The (010) face of Au3Sn2 (space group Fdd2, orthorhombic) (10.4 Å thick) was studied in r2SCAN, where its DOS within ~0.2 eV of EF equals 0.352 states/eV per atom.

F substituting for N in TiZrCN (space group R3m) (1 in 7) was studied in TM (remark: doubtful: it includes the strain energy of another functional's geometry), where its substitutional energy equals -1.0 eV.

Within r2SCAN+SOC, the (11-20) surface of Nb4SnC2S (space group P-6m2) (8.1 Å film) is found to have an E_vac − EF of 3.9 eV.

Within PET-OMat-S+D3(BJ) (machine-learned potential), the (010) surface of BeHgZnTe3 (space group Imm2) (4.3 Å film) is found to have a surface energy σ of 0.4 J m-2.

Within HSE06, Hf2Fe2IrRhIn2 (space group P-4m2, tetragonal) is found to have a mean atomic volume of 16 Å³ per atom.

The (10-10) face of AgGa3Al (space group P63mc, hexagonal) (5.1 Å thick) was studied in WC, where its calculated band gap Eg equals 0.0 eV.

Sc6IrTe2 (space group P-62m, hexagonal) was studied in PBEsol, where its DOS within ~0.4 eV of EF equals 1.029 states/eV per atom.

A gallium atom occupying a tungsten lattice site (site 1 of 2) in γ-WO3 (sublattice concentration 1/8) was studied in r2SCAN0, where its calculated occupied-unoccupied gap equals 2.784 eV, its net spin magnetisation per cell equals 3 Bohr magnetons and its maximum spin magnetic moment on a single atom equals 0.841 Bohr magnetons.

Ag4Cu3Al (space group R3m, rhombohedral) was studied in PBEsol, where its mean atomic volume equals 15 Å³ per atom.

The (100) face of Rb2PdH4 (space group P42/mnm, tetragonal) (8.7 Å thick) was studied in r2SCAN+D3(BJ), where its CBM depth below vacuum equals 1.4 eV.

Within vdW-DF-cx, a sheet of PbFI (space group P4/nmm) (1 layer) is found to have a VBM depth below vacuum of 6.7 eV.

The (10-11) face of BaCa2P2 (space group P-3m1, trigonal) (10.8 Å thick) was studied in HSE06, where its VBM depth below vacuum equals 3.5 eV.

HgTl4S2 (space group P-1) was studied in PET-MAD-S 1.6+D3(BJ) (machine-learned potential), where its lowest zone-center optical phonon frequency (negative if imaginary) equals 22.15 cm-1.

Within mBEEF, the (100) face of ScNbSi (space group I4/mmm, tetragonal) (7.7 Å thick) is found to have an E_vac − EF of 3.6 eV.

A neutral vacancy on the calcium sublattice in SrCaAg (space group I4mm, tetragonal) (27-atom simulation cell) was studied in rMS-RPBEl, where its DOS within ~0.4 eV of EF equals 0.850 states/eV per atom.

Within PBEsol, FeRh4ZnSnPb (space group I-4m2) is found to have a ρ_calc of 11.81 g/cm³, a mean nearest-neighbor separation of 2.689 Å, an a of 5.924 Å, a length of lattice vector c of 13.76 Å, a Pb–neighbour distance averaged over the 12 closest atoms of 2.806 Å and a Sn–neighbour distance averaged over the 12 closest atoms of 2.782 Å.

Within SevenNet-0 (machine-learned potential), a gold atom occupying a platinum lattice site (site 2 of 3) in SrPt3 (space group C2/m, monoclinic) (sublattice concentration 1/27) is found to have a substitutional energy of 0.1 eV.

Within PBEsol, a neutral Pb vacancy (site 2 of 3) in Pb5STe4 (space group C2/m) (30-atom cell, from the pure elements) is found to have an E_form of 2.0 eV.

MoCo2Al (space group P4/mmm, tetragonal) was studied in r2SCAN, where its DOS within ~0.2 eV of EF equals 0.395 states/eV per atom and its Fermi velocity averaged over the Fermi surface equals 4.599 10⁵ m/s.

Within PBEsol, a neutral P interstitial in Hf4Bi2AsP (space group P-3m1) (32-atom cell) is found to have a DOS within ~0.4 eV of EF of 0.343 states/eV per atom.

Within r2SCAN, a neutral vacancy on the calcium sublattice in Ca2AgGa6Sn (space group P-4m2, tetragonal) (30-atom simulation cell) is found to have a DOS within ~0.4 eV of EF of 0.256 states/eV per atom.

Within DD-RSH-CAM, K2MnCl4Br2 (space group I4/mmm, tetragonal) is found to have a calculated occupied-unoccupied gap of 1.434 eV and a maximum spin magnetic moment on a single atom of 3.799 Bohr magnetons.

Within PBEsol+D3(BJ), a gallium atom occupying a copper lattice site in stannite-type Cu2ZnSnSe4 (sublattice concentration 1/10) (remark: doubtful: it includes the strain energy of another functional's geometry) is found to have a substitutional energy of 0.2 eV.

A 2D slab of HfSSe (space group C2/m, monoclinic) (3 layers thick) was studied in HSE06+D3(BJ), where its calculated lowest direct bandgap equals 1.505 eV and its mh* (harmonic average over directions) equals 0.210 m0.